First-principles data

- orthorhombic CuY₂Si₃ (Pmm2): r2SCAN crystallographic density D_x 4.82 g/cm^3, cohesive energy of the solid 5.12 eV atom⁻¹, electronic DOS g(E_F) 0.39 per eV per atom
- orthorhombic BaC₂O₄F₂ (Ccce): r2SCAN crystallographic density D_x 3.58 g/cm^3, E_hull (compound itself excluded from the hull) 149 meV/atom, cohesive energy of the solid 5.53 eV atom⁻¹
- hexagonal GaAuHf (P6̄m2): r2SCAN crystallographic density D_x 13.88 g/cm^3, cohesive energy of the solid 4.76 eV atom⁻¹, electronic DOS g(E_F) 0.45 per eV per atom
- hexagonal Hf₃B₄C (P6₃/mmc): r2SCAN crystallographic density D_x 11.63 g/cm^3, E_hull (compound itself excluded from the hull) 30 meV/atom, cohesive energy of the solid 7.48 eV atom⁻¹, electronic DOS g(E_F) 0.10 per eV per atom
- orthorhombic Rb₂Te₂ (Cmmm): r²SCAN+rVV10 crystallographic density D_x 4.53 g/cm^3, E_hull (compound itself excluded from the hull) 37 meV/atom, cohesive energy of the solid 2.66 eV atom⁻¹
- monoclinic VCr₂O₅ (C2/c): r²SCAN+U crystallographic density D_x 4.87 g/cm^3, E_hull (compound itself excluded from the hull) 29 meV/atom
- calcite-type MnCO₃: r²SCAN+U crystallographic density D_x 3.69 g/cm^3, E_hull (compound itself excluded from the hull) -165 meV/atom; vs measured: density 3.6992 g/cm³ (rhodochrosite, 299 K, X-ray)
- monoclinic LiAlC₂N₄ (C2/c): r2SCAN crystallographic density D_x 2.40 g/cm^3, E_hull (compound itself excluded from the hull) 17 meV/atom, cohesive energy of the solid 5.58 eV atom⁻¹
- triclinic Ag₂Na₂F₁₃ (P1): r2SCAN crystallographic density D_x 3.47 g/cm^3, E_hull (compound itself excluded from the hull) 41 meV/atom, cohesive energy of the solid 2.45 eV atom⁻¹
- CaMgZn (Pnma): PBE crystallographic density D_x 2.88 g/cm^3, cohesive energy of the solid 1.72 eV atom⁻¹, electronic DOS g(E_F) 0.59 per eV per atom
- tetragonal Eu₂Li₂H₅F (P4/mmm): r2SCAN crystallographic density D_x 5.39 g/cm^3, E_hull (compound itself excluded from the hull) 42 meV/atom, cohesive energy of the solid 3.11 eV atom⁻¹, electronic DOS g(E_F) 0.03 per eV per atom
- cubic PdMgH₆ (Fm3̄m): r2SCAN crystallographic density D_x 2.61 g/cm^3, E_hull (compound itself excluded from the hull) 258 meV/atom, cohesive energy of the solid 2.40 eV atom⁻¹
- MgCu2-type Al₂Sr: r2SCAN crystallographic density D_x 3.34 g/cm^3, E_hull (compound itself excluded from the hull) 16 meV/atom, cohesive energy of the solid 3.28 eV atom⁻¹, electronic DOS g(E_F) 0.44 per eV per atom; vs measured: Al2Sr (orthorhombic, Imma): density 3.12 g/cm³
- monoclinic PbI₂ (C2/m): PBE crystallographic density D_x 4.71 g/cm^3, E_hull (compound itself excluded from the hull) 69 meV/atom, cohesive energy of the solid 2.46 eV atom⁻¹; vs measured: PbI2 (P-3m1): cohesive energy 2.02 eV per atom (heats of formation); PbI2 (hexagonal, P-3m1): density 6160 kg/m³ (298 K)
- hexagonal MnPbO₃ (P6₃mc): r²SCAN+U crystallographic density D_x 7.46 g/cm^3, E_hull (compound itself excluded from the hull) 88 meV/atom
- CdCl2-type CdBr₂: vdW-DF3-opt2 crystallographic density D_x 5.24 g/cm^3; vs measured: density 5.19 g/cm³ (298 K)
- cubic In₄ZrY₃ (Im3̄m): PBE crystallographic density D_x 6.63 g/cm^3, cohesive energy of the solid 3.89 eV atom⁻¹, electronic DOS g(E_F) 0.78 per eV per atom
- tetragonal Ti₃MnN₄ (P4/mmm): r2SCAN crystallographic density D_x 5.58 g/cm^3, cohesive energy of the solid 6.15 eV atom⁻¹, electronic DOS g(E_F) 0.32 per eV per atom
- orthorhombic SnCaBr₄ (Pmc2₁): r²SCAN+rVV10 crystallographic density D_x 4.63 g/cm^3, cohesive energy of the solid 3.46 eV atom⁻¹
- BaSi (Cmcm): r2SCAN crystallographic density D_x 4.35 g/cm^3, E_hull (compound itself excluded from the hull) -30 meV/atom, electronic DOS g(E_F) 0.24 per eV per atom; vs measured: density 4.433 g/cm³ (X-ray)
- KWOF5 (Cm): r²SCAN+rVV10 crystallographic density D_x 4.73 g/cm^3, cohesive energy of the solid 5.04 eV atom⁻¹
- UPt2 (Cmcm): PBE crystallographic density D_x 17.84 g/cm^3, E_hull (compound itself excluded from the hull) 19 meV/atom, cohesive energy of the solid 6.50 eV atom⁻¹, electronic DOS g(E_F) 1.66 per eV per atom
- orthorhombic Nb₂NaO₄ (Pnnm): r²SCAN+rVV10 crystallographic density D_x 5.18 g/cm^3, cohesive energy of the solid 6.31 eV atom⁻¹, electronic DOS g(E_F) 0.46 per eV per atom
- triclinic ScNaSbBr₇ (P1̄): r²SCAN+rVV10 crystallographic density D_x 3.86 g/cm^3, E_hull (compound itself excluded from the hull) 29 meV/atom, cohesive energy of the solid 3.23 eV atom⁻¹
- rhombohedral La₂Tl₃Br₁₂Cl₃ (R32): r²SCAN+rVV10 crystallographic density D_x 2.70 g/cm^3, cohesive energy of the solid 3.12 eV atom⁻¹
- orthorhombic GaNi₅Ca₃ (Imma): r2SCAN crystallographic density D_x 5.68 g/cm^3, E_hull (compound itself excluded from the hull) 39 meV/atom, cohesive energy of the solid 3.80 eV atom⁻¹, electronic DOS g(E_F) 0.57 per eV per atom
- monoclinic Pt₁₃Pd₂U₂Th₃ (C2/m): r²SCAN+rVV10 crystallographic density D_x 17.91 g/cm^3, E_hull (compound itself excluded from the hull) 9 meV/atom, cohesive energy of the solid 6.98 eV atom⁻¹, electronic DOS g(E_F) 0.48 per eV per atom
- monoclinic Dy₄La₂O₉ (Cm): r2SCAN crystallographic density D_x 8.04 g/cm^3, E_hull (compound itself excluded from the hull) 35 meV/atom
- rhombohedral Cr2Se3 (R-3): r2SCAN crystallographic density D_x 5.53 g/cm^3, E_hull (compound itself excluded from the hull) -26 meV/atom, cohesive energy of the solid 3.75 eV atom⁻¹, electronic DOS g(E_F) 0.03 per eV per atom; vs measured: Cr2Se3 (M (monoclinic, I2/m), C2/m): density 5.84 g/cm³ (X-ray density); Cr2Se3 (phase not stated): cohesive energy 3.47 eV per atom (heats of formation)
- tetragonal Y₂O₂Te (I4/mmm): r²SCAN+rVV10 crystallographic density D_x 5.91 g/cm^3, E_hull (compound itself excluded from the hull) -128 meV/atom, cohesive energy of the solid 6.68 eV atom⁻¹
- monoclinic KBF₂O₂H₂ (C2/c): r²SCAN+rVV10 crystallographic density D_x 2.31 g/cm^3, E_hull (compound itself excluded from the hull) 32 meV/atom, cohesive energy of the solid 4.68 eV atom⁻¹
- monoclinic SbAs₃Se₆ (P2₁): r²SCAN+rVV10 crystallographic density D_x 5.02 g/cm^3, cohesive energy of the solid 2.97 eV atom⁻¹